Computed values

Within rev-vdW-DF2//r2SCAN+rVV10, the removal of one surface atom as Ta(g) on clean Ta(110) surface after uptake of 3.3 O atoms/nm² (cell area 0.92 nm²) (remark: not checked against measurements; an upper bound) is found to have a removal energy (at the easiest site found, with any ligands taken from the surface) of 9.58 eV. An O atom (neighbours Ga at 1.84 Å (which has 4 O), Ga at 2.05 Å (5 O), In at 2.21 Å (6 O), In at 2.43 Å (6 O); 2.68 Å from the defect) at an O vacancy (charge 0; the missing O was bonded to 1 In and 2 Ga; nearest metals Ga at 1.5 Å, In at 2.1 Å, Ga at 2.1 Å, In at 3.0 Å and In at 3.5 Å) in amorphous In-Ga oxide (In:Ga = 2:1) was studied in r2SCAN with a full core hole (remark: such values missed their lab check; a learned potential made the glass), where its shift of the onset of the O K-edge absorption (relative to the same atom without the defect) equals -0.16 eV and its shift of the centroid of the O K-edge absorption (relative to the same atom without the defect) equals 0.02 eV. Within transition-state theory on r2SCAN+rVV10, the reaction Si-C + HCl → Si-Cl + H-C of one molecule with one Si-C bond in amorphous SiCN:H with a hydrogen content of 21 at.% (simulation cell Si₄₆N₃₂C₂₆H₂₈) (at one 1.96 Å bond picked for a low transition state and as typical, with the attacked Si bonded to 2 N and 2 C, and the leaving C to 1 H and 3 Si at angles of 106°, 114° and 120° to the bond) (remark: not checked against measurements; the glass is a bond-switching model; this glass's gap and easiest reactions may be those of defects; may be several orders of magnitude too high; no tunnelling or back reaction) is found to have a log10 of the rate constant in s⁻¹ (once the molecule is beside the bond, 25 °C) of -3.3 and a log10 of the rate per bond in s⁻¹ (in equilibrium with the gas at 1 bar, 25 °C) of -3.3. Within HSE, a complex of substitutional Y on the Zr site and substitutional Al on the Hf site in ordered Hf₀.₅Zr₀.₅O₂ (Pc, #7) (polar orthorhombic phase, Hf and Zr in alternate (001) planes, charge -1, spin 1/2, about C1 symmetry, nucleus: O with 2 Hf at 2.02 to 2.22 Å and 1 Zr at 2.18 Å, 2.59 Å from the atom with the most spin) (remark: this charge is never the stable one) is found to have a principal ¹⁷O hyperfine value (smallest in size) of -2.50 MHz, a principal ¹⁷O hyperfine value (middle in size) of -2.77 MHz, a principal ¹⁷O hyperfine value (largest in size) of -40.1 MHz and a core-polarization part of the isotropic ¹⁷O hyperfine coupling of 10.5 MHz. Within PBEsol on r2SCAN geometries, Cd on V's site in V2N (P-31m) (rich limits set by the pure elements or spontaneous vacancies, ignoring other compounds) (remark: not checked against measurements) is found to have a solution energy (V-rich, Cd from bulk Cd) of 4.38 eV and a solution energy (N-rich, Cd from bulk Cd) of 2.70 eV. Re on Ga's site in beta-Ga2O3 (C2/m) (charge +3, spin 1/2, on the Ga site with 6 O at a mean 2.00 Å, about Cs symmetry, nucleus: O with 1 Re at 1.88 Å and 2 Ga at 1.92 to 2.13 Å, 1.88 Å from the atom with the most spin, mean of 2 alike) was studied in HSE, where its principal ¹⁷O hyperfine value (smallest in size) equals 8.77 MHz, its principal ¹⁷O hyperfine value (middle in size) equals 14.7 MHz, its principal ¹⁷O hyperfine value (largest in size) equals -25.5 MHz and its core-polarization part of the isotropic ¹⁷O hyperfine coupling equals 5.66 MHz. near-interface Zn_Si in a-SiO₂/a-InGaZnO₄ (model 2) (site in the amorphous SiO₂ film, 1.6 Å off interface 2, CN = 4 (O)) was studied in HISS (remark: one site in one model; includes a wider rearrangement of the stack; involves a charge at which the stack's own anions bond to each other; not converged with the cell's size; the same calculation in HSE06 missed its lab check), where its transition level above valence band of amorphous InGaZnO4 (+2/+1) equals 0.91 eV and its transition level above valence band of amorphous InGaZnO4 (+1/-2) equals 1.76 eV. Substitutional Ca on the La site in rhombohedral lanthanum aluminium oxide (R3̄c, #167) (minimum-energy configuration at every charge state) was studied in HSE (remark: rough, as the host's stress is far from linear; not checked against measurements), where its pressure coefficient of the transition level's height above the valence band (+1/0) equals -3 meV/GPa and its pressure coefficient of the transition level's depth below the conduction band (+1/0) equals -6 meV/GPa. AlCl3 adsorbed on Al-terminated γ-TiAl(110) precovered with 3.7 CH3CH(CH3)O per nm² (1.37 nm² cell) was studied in rev-vdW-DF2 (remark: this method missed its lab check on clean surfaces; the layer rearranges into a higher form than its reference, and a lower one may exist; an adsorbed state may be short-lived; the search may have missed a lower arrangement of the layer), where its adsorption energy (negative if bound) equals -1.66 eV and its change in adsorption energy from the clean surface (positive if weaker) equals 0.34 eV. Substitutional Ni on the Y site in YAG (yttrium aluminium garnet) was studied in HSE (remark: this method missed its lab check on levels), where its zero phonon line (electron capture at charge 0) equals 4.99 eV, its relaxation energy (electron capture at charge 0) equals 1.04 eV, its mean phonon energy (electron capture at charge 0) equals 71 meV, its lower bound on the Huang Rhys factor (electron capture at charge 0) equals 14.6, its classical barrier to nonradiative capture (electron capture at charge 0) equals 3.76 eV and its emission peak if radiative (electron capture at charge 0) equals 3.95 eV. A Ga atom (bonded to 4 O; 2.96 Å from the defect) at interstitial H (charge -1; as H on metal; nearest metals Ga at 1.6 Å, Ga at 2.5 Å, Ga at 2.9 Å, Ga at 3.0 Å and Ga at 3.2 Å) in amorphous Ga-Zn-O with Ga:Zn = 2:1 was studied in LAK on r2SCAN geometries (remark: such values missed their lab check; a learned potential made the glass; usually not the lowest form at this charge), where its quadrupole coupling C_Q of ⁷¹Ga equals -18.7 MHz. Within r2SCAN on HSE06 geometries, Al on Y's site next to interstitial O in cubic Y2O3 (Ia-3) (charge +1, spin 1/2, on the Y site with 6 O at a mean 2.28 Å, about C1 symmetry) (remark: this charge is never the stable one) is found to have a net spin on all the Al atoms of 0.00 electrons, a net spin on all the O atoms of 1.03 electrons and a net spin on all the Y atoms of -0.03 electrons. Within r2SCAN+rVV10, the removal of one surface atom as Au(g) on initially bare Au(111), after adsorbing 13.7 O per nm² (0.87 nm² cell) (remark: not checked against measurements; a rebuilt layer, which a real surface needn't reach; an upper bound) is found to have a removal energy (at the easiest site found, with any ligands taken from the surface) of 4.50 eV. Within r2SCAN with a full core hole, an O atom (neighbours Zn at 2.07 Å (which has 4 O), Zn at 2.07 Å (4 O), In at 2.10 Å (5 O), In at 2.11 Å (6 O)) in amorphous In-Zn-O with In:Zn = 2:1 (pristine, quenched model 2, 1 eV broadening, energies calibrated against the measured ZnO peak) (remark: not checked against measurements; a learned potential made the glass) is found to have a peak cross-section of the O K-edge absorption (1st of 4 peaks) of 0.76 Mb, a peak cross-section of the O K-edge absorption (2nd of 4 peaks) of 0.72 Mb, a peak cross-section of the O K-edge absorption (3rd of 4 peaks) of 0.75 Mb and a peak cross-section of the O K-edge absorption (4th of 4 peaks) of 0.47 Mb. columbium (Im3̄m, #229) (under (110)[11̄0] shear, all other stress components relaxed) was studied in r²SCAN (remark: past the first instability in r2SCAN), where its shortest Nb-Nb distance (among the unstrained crystal's neighbours, at the highest stress) equals 2.78 Å and its longest Nb-Nb distance (among the unstrained crystal's neighbours, at the highest stress) equals 3.66 Å. An O atom (bonded to 2 In and 2 Ga; 2.30 Å from the defect) at an O vacancy holding one H (charge +1; as H on metal; the missing O was bonded to 1 In and 3 Ga; nearest metals Ga at 1.9 Å, Ga at 1.9 Å, Ga at 2.2 Å, In at 2.3 Å and Ga at 3.4 Å) in amorphous In-Ga oxide (In:Ga = 1:2) was studied in LAK on r2SCAN geometries (remark: such values missed their lab check; a learned potential made the glass), where its quadrupole coupling C_Q of ¹⁷O equals -2.50 MHz.